DFT results

Q: What does r²SCAN+rVV10 give for Li4H2B4O9 (C2)?
A: The D_calc is 2.65 g/cc, the ΔE vs. competing phases is 14 meV per atom and the E_coh is 5.61 eV per atom.

Task: estimate the DFT (r2SCAN) result for CdMo6S8 (P-1).
Answer: magnetization M 0.00 Bohr magnetons per atom

Task: estimate the DFT (r2SCAN) result for FeBeSi (P4/nmm).
Answer: computed band gap E_g 0.18 eV

Task: estimate the r²SCAN+U result for KTi2F7 (C2).
Answer: volume 16.2 Å^3/atom

Q: What does hybrid DFT (HSE06) give for KCaCl3 (R3c)?
A: The computed smallest valence-to-conduction band separation at the same k-point is 6.78 eV.

Task: estimate the DFT (PBE) result for Zn2Ga3F13 (R-3m).
Answer: D_calc 2.28 g/cc, ΔE vs. competing phases 31 meV per atom and E_coh 3.86 eV per atom

Task: estimate the r²SCAN+rVV10 result for NiC4Bi2 (P2_1/m).
Answer: heat of formation 0.07 eV per atom

Q: What does DFT (r2SCAN) give for WFe4NiAl4 (R-3m)?
A: The magnetization M is 0.00 Bohr magnetons per atom.